Computed values

EAM (force field) predicts that Fe3Co4Ni5 [Pmm2] has a softest optical mode frequency at q = 0 (negative if unstable) of 104.6 cm-1.
MACE-MPA-0 (machine-learned potential) predicts that In₂B₃N₅ [I4̄m2, no. 119] has a softest optical mode frequency at q = 0 (negative if unstable) of 46.59 cm-1.
MACE-MPA-0 (machine-learned potential) predicts that MoCo5Si4 [P4/mmm] has a softest optical mode frequency at q = 0 (negative if unstable) of 81.03 cm-1.
DFT-PBEsol gives SrLa₂TiO₆ [R3̄, no. 148] a softest optical mode frequency at q = 0 (negative if unstable) of 113.4 cm-1, a ⟨ε∞⟩ of 5.057, a polarization-averaged long-wavelength refractive index of 2.249 and an optical birefringence (extraordinary minus ordinary) of -0.019.